Calculated properties

| crystal | symmetry | system | method | theoretical band gap [eV] | experiment |
|---|---|---|---|---|---|
| sphalerite-type cadmium telluride | - | ε_[111] = -0.5%, uniaxial | DD-RSH-CAM | 1.55 | unstrained CdTe (zincblende, F-43m): band gap 1.56 eV (300 K) |
| ScPtGa | P6̄2m | - | DFT (r2SCAN) | 0.00 | - |
| Ca₂SnSe₂S | Imm2 | biaxially strained by +0.75% in the (001) plane | rSCAN | 1.52 | - |
| MgPbSi₂Sb₄ | I4̄ | - | HSE12s | 0.00 | - |
| In₄AlBi₂Sb₃ | P1 | - | hybrid DFT (HSE06) | 0.00 | - |
| TiCuSiP | P4/nmm | on the lattice of ZrCuSiP | rMS-RPBEl | 0.00 | - |
| GeO₂ (germanium dioxide) | I4/m | - | DD-r2SCANH | 6.67 | GeO2 (rutile, P42/mnm): band gap 4.68 eV |
| ScIn₂Ga₂N₅ | R3m | - | mBEEF | 0.95 | - |
| KNaCd2As2 | P4mm | - | HISS+SOC | 0.68 | - |
| KTaO₃ (potassium tantalate) | R3̄ | - | DSH | 7.70 | KTaO3 (Pm-3m): band gap 3.6 eV (n-type) |
| Mo₂AlSb₃ | P4̄m2 | - | HISS | 0.00 | - |
| SnSi₃ | P3m1 | at 2 GPa | r2SCANh | 0.53 | - |
| SrCu₃O₄ | P4/mmm | - | PBEsol+DMFT | 1.50 | - |
| WMoSiN | Pmm2 | - | hybrid DFT (HSE06) | 0.00 | - |
| YAgGa | P6̄m2 | - | hybrid DFT (HSE06) | 0.00 | - |
| AlVO₄ (aluminum vanadate) | F4̄3m | at 6 GPa | DFT (r2SCAN) | 3.90 | - |